Simulation summary

Compound; Symmetry; Functional; Remark; E_f [eV atom⁻¹]
BiGaNb6; Pm-3; vdW-DF3-opt1; -; -0.06
K3Rb3SSe3Te2; R3; r²SCAN+D3(BJ)-ATM; -; -1.09
AuS2Br; C2221; BEEF-vdW; -; -0.17
Au3PbSn2; R32; N12; -; -0.09
O4Rb2Te; I4/mmm; r²SCAN+rVV10; doubtful: it includes the strain energy of another functional's geometry; -1.61
AgAlO2; P63/mmc; DFT (PBEsol); -; -2.06
YHfPt4Al2; P-6m2; PET-OMat-S (machine-learned potential); -; -1.15
YScAg2Ge2; P3m1; AM05; -; -0.61
CsI6In2Y; R3; MACE-MPA-0 (machine-learned potential); -; -1.23
Zr4Ag; I4/mmm; DFT (r2SCAN); -; -0.04
InKSe4Zn2; I222; hybrid DFT (HSE06); -; -0.79
N4VW3; Amm2; hybrid DFT (HSE06); doubtful: it includes the strain energy of another functional's geometry; -0.39
BrCl3F4KRb3; Amm2; DFT-LDA; doubtful: it includes the strain energy of another functional's geometry; -2.05
Au4PdY; R3m; hybrid DFT (HSE06); doubtful: it includes the strain energy of another functional's geometry; -0.59
GaNi2Zn; P4/mmm; hybrid DFT (HSE06); doubtful: it relaxed to a cell whose proportions differ from the given one's by over 8%; -0.36
Ge2In3RhZr3; P-62m; MS-PBEl; doubtful: it includes the strain energy of another functional's geometry; -0.50
Ag2Ca3Ge; P4/mmm; DFT (PBEsol); -; -0.41
O8Pt3; R-3; SevenNet-0 (machine-learned potential); -; -0.20
Au3La2Si; Pmm2; rMS-RPBEl; -; -0.86
TaNb2Si2C5; P3m1; r²SCAN+D3(BJ)-ATM; -; -0.09
Au2GeSSe2; Cmc21; PET-OMat-S (machine-learned potential); doubtful: it relaxed to a cell whose proportions differ from the given one's by over 8%; -0.18
CaLaAuGa; F-43m; PET-OMat-S (machine-learned potential); -; -0.68
LiSTl; P3m1; hybrid DFT (HSE06); doubtful: it includes the strain energy of another functional's geometry; -0.80
Ba2C6MgN6O6; R-3; MACE-MPA-0 (machine-learned potential); -; -1.33
AlIr3Mn3Ta3Tl2; Imm2; hybrid DFT (HSE06); -; 0.07
C2In2TiV3; P3m1; hybrid DFT (HSE06); doubtful: it includes the strain energy of another functional's geometry; -0.54
Ca2Co4Si2GeSb; Amm2; DFT-LDA; doubtful: it includes the strain energy of another functional's geometry; -0.60
Mg3Se2Te3Zn2; R3m; PET-OMat-S (machine-learned potential); -; -0.80
tetragonal CdCu2GeSe4; -; DFT (r2SCAN); -; -0.42
KSrIrH6; F-43m; DFT-LDA; -; -0.78
PtSiSn2Sr; I4mm; optB86b-vdW; -; -0.64
S6SnZr2; C2/m; HSE06+D3(BJ); -; -1.41